Calculated properties

(101) face of α-cristobalite (SiO₂) bearing 4.9 single silanol groups per square nanometer, reaction O-H* + MoOCl4 → O-MoOCl3* + HCl, simulation cell cross-section 1.63 nm² by rev-vdW-DF2//r2SCAN+rVV10 (remark: not checked against measurements) => reaction energy (from the separated reactants to the adsorbed products) -0.56 eV, reaction energy (from the separated reactants to the separated products) -0.14 eV, desorption energy of the gaseous product 0.42 eV
the reaction Si(CH3)(OC(CH3)(CHC(CH3)(O)))* → acac* + SiCH3* on Ni(111), acac: acetylacetonate by optB88-vdW//rev-vdW-DF2 (remark: not checked against measurements) => reaction energy (each species adsorbed separately) 0.39 eV
SiCl₂I* -> SiClI* + Cl* on IrSi(011) with Si termination, in the b < a < c setting by rev-vdW-DF2 (remark: not checked against measurements) => reaction energy (each species adsorbed separately) -0.74 eV
CCHOH(a) → CCHO(a) + H(a) on the Ir(111) facet by RPBE//rev-vdW-DF2 (remark: not checked against measurements) => reaction energy (each species adsorbed separately) 0.13 eV
otherwise clean Si(001)-2×1, strained by +1.5% in its plane, reaction PH2* → PH* + H* (decomposition of an adsorbed fragment; the group's H moves to a surface Si atom that is two bonds from its site, and its P atom bonds to a surface Si atom that is bonded to its site) at the two atoms of one dimer (Si-PH2 and Si-H), 2.44 nm² cell by rev-vdW-DF2//r2SCAN+rVV10 (remark: not checked against measurements; a bare dimer is flat rather than buckled in some state; on this stretched face a flat dimer may be lower) => reaction energy 0.00 eV, reaction energy (to the product, at the best site found) -0.52 eV
the reaction CH3C(CH2)CH3* → CH3C(CH)CH3* + H* on Cu(111) by RPBE//rev-vdW-DF2 (remark: not checked against measurements) => reaction energy (each species adsorbed separately) 0.81 eV
amorphous Si₃N₄ with 4.3×10¹⁴ cm⁻² NH₂ and 4.3×10¹⁴ cm⁻² NH, reaction BuNH2 → C4H11N* (in which the surface's N-Si bond parts; BuNH2 = butylamine), simulation cell cross-section 1.16 nm² by r2SCAN+rVV10 (remark: not checked against measurements; its edge-sharing tetrahedra may be unusually reactive; one patch of a glass that a learned potential made; other bonds change too; the slab has a lower form) => reaction energy (from the separated reactants to the adsorbed products, with the surface annealed) -1.50 eV
surface step CHC* + O* → C2* + OH* on the (0001) face of ruthenium by rev-vdW-DF2 (remark: not checked against measurements) => reaction energy (each species adsorbed separately) 1.21 eV
cleavage of adsorbed CH₃ into adsorbed CH₂ and one H adatom on the Si-terminated (021) face of TiSi₂ in the C49 structure (lattice constants ordered a < c < b) by r2SCAN+rVV10//rev-vdW-DF2 (remark: not checked against measurements) => reaction energy (each species adsorbed separately) 0.42 eV
hydrogen-passivated silicon (001) 2×1 surface with one Ge neighbour in the top layer, at the nearest equivalent site not bonded to the reaction site, reaction H* + H* → H2(g) (recombinative desorption) at neighbouring atoms of two dimers in one row (Si-H and Si-H), periodic surface cell, 2.36 nm² by HSE06-D3(BJ)//r2SCAN+rVV10 (remark: not checked against measurements) => reaction energy (to the separated products) 2.33 eV, reaction energy (to the adsorbed products, before desorption) 2.26 eV, desorption energy of the gaseous product 0.08 eV
reaction Al(CH3CH(CH2)CH3)(dmap)* → Al(dmap)* + CH3CH(CH2)CH3* on Al-terminated θ-CuAl2(001), dmap: 1-dimethylamino-2-propoxide by optB88-vdW//rev-vdW-DF2 (remark: this method puts whole depositions too far uphill) => reaction energy (each species adsorbed separately) 0.39 eV
dissociation of adsorbed H₂ into 2 adsorbed H atoms on Hf/N-terminated HfN(100) by optB88-vdW//rev-vdW-DF2 (remark: not checked against measurements; the program warned about an electronic state) => reaction energy (each species adsorbed separately) -0.73 eV
a-HfO₂, reaction Hf-O + NH3 → Hf-NH2 + H-O of one molecule with one Hf-O bond, averaged over 3 representative bonds by PBE0-D3(BJ) on r2SCAN+rVV10 geometries (remark: the same calculation in r2SCAN+rVV10 missed its lab check on reaction energies; a learned potential made the glass; the search is unsure in glasses with a metal; at some sites the attacked bond doesn't fully break) => reaction energy (from the free gas and the empty glass, negative if favourable) 1.58 eV
reaction Rh(CH2CHCHCH2)(Cp)* + O* → Rh(cyclo[CCHCHCHCH])(CH2CHCHCH2)* + OH* on Rh(111) by RPBE//rev-vdW-DF2 (remark: this method puts whole depositions too far uphill) => reaction energy (each species adsorbed separately) -0.30 eV
Al(C₂H₅)₃Cl* → Al(C₂H₅)₂Cl* + C₂H₅* reaction on aluminum-terminated γ-TiAl(110) by optB88-vdW//rev-vdW-DF2 (remark: this method puts whole depositions too far uphill) => reaction energy (each species adsorbed separately) -0.33 eV
BH₂Cl(a) → BHCl(a) + H(a) on the Mo(110) facet by rev-vdW-DF2 (remark: not checked against measurements) => reaction energy (each species adsorbed separately) -0.01 eV
a-Si₂N₂O (NH₂: 1.7 nm⁻², OH: 3.4 nm⁻², NH: 3.4 nm⁻²), reaction O-H* + HfCp(NMe2)3 → O-Hf(NMe2)3* + CpH (HfCp(NMe2)3 = (cyclopentadienyl)tris(dimethylamido)hafnium), simulation cell cross-section 1.18 nm² by rev-vdW-DF2//r2SCAN+rVV10 (remark: not checked against measurements; its edge-sharing tetrahedra may be unusually reactive; one patch of a glass that a learned potential made; the gaseous product is hardly bound there; the slab has a lower form) => reaction energy (from the separated reactants to the adsorbed products) -0.36 eV
[Al(CH₃CH(CH₂)CH₃)2(acac)](ad) → [Al(CH₃CH(CH₂)CH₃)(acac)](ad) + CH₃CH(CH₂)CH₃(ad) on Al₃Sc(111) (Al/Sc termination), acac: acetylacetonate by optB88-vdW//rev-vdW-DF2 (remark: this method puts whole depositions too far uphill) => reaction energy (each species adsorbed separately) -0.26 eV
the reaction CH3NCH* → CH3N* + CH* on W(110) by RPBE//rev-vdW-DF2 (remark: not checked against measurements) => reaction energy (each species adsorbed separately) -1.30 eV
amorphous TiO₂ surface bearing 4.1 OH groups per nm², reaction Ru(tmm)(CO)3 → Ru(tmm)(CO)2* + CO (Ru(tmm)(CO)3 = tricarbonyl(trimethylenemethane)ruthenium) at a full inhibitor layer of pyridine (bound by pyridine + H* → C5H6N*; 1.4 per nm²), simulation cell cross-section 1.46 nm² by optB88-vdW//r2SCAN+rVV10 (remark: not checked against measurements; one patch of a glass that a learned potential made; the reference layer relaxed to a lower form; the separated products may be too high) => reaction energy (from the separated reactants to the separated products) 0.51 eV
dissociation of adsorbed CH₃I into adsorbed CH₃ and I on the Ni/Si-terminated NiSi(111) surface by r2SCAN+rVV10//rev-vdW-DF2 (remark: not checked against measurements) => reaction energy (each species adsorbed separately) -2.43 eV
the reaction Al(acac)Cl2* → AlCl2* + acac* on Al/Co-terminated CoAl(110), acac: acetylacetonate by optB88-vdW//rev-vdW-DF2 (remark: this method puts whole depositions too far uphill) => reaction energy (each species adsorbed separately) 0.74 eV
AlCl₂(ads) → AlCl(ads) + Cl(ads) on Al-terminated Al₃Ta(110) by optB88-vdW//rev-vdW-DF2 (remark: this method puts whole depositions too far uphill) => reaction energy (each species adsorbed separately) 0.49 eV
surface reaction Al(CH₃CH(CH₂)CH₃)Cl₂(ads) → AlCl₂(ads) + CH₃CH(CH₂)CH₃(ads) on the Al termination of RuAl(100) by optB88-vdW//rev-vdW-DF2 (remark: this method puts whole depositions too far uphill) => reaction energy (each species adsorbed separately) 0.70 eV